{"formula": "the gas-phase dissociative electron attachment e⁻ + HO2 → O2 + H⁻", "case": "parent molecule: hydroperoxyl radical", "xc": "r²SCAN-D4//ωB97X-D3(BJ)", "remark": "not checked against measurements", "thermochemical threshold at 0 K [eV]": 1.20}
{"formula": "aqueous cleavage of the Si-N bond of Si(NHSiH3)2(OH)-NHSiH3 (a cluster model of silicon nitride) by NH2OH (by its O)", "case": "1 M etchant, 3 more waters treated explicitly, associative channel, distinct from the lowest-lying path found", "xc": "r²SCAN-D4/SMD//B3LYP-D4", "remark": "this method missed its lab check; ωB97M-V's Si-N barriers are far below those from measured etch rates", "Gibbs energy of activation at 25 °C taken as the largest increase from the reactants or any preceding minimum [kJ/mol]": 55.3}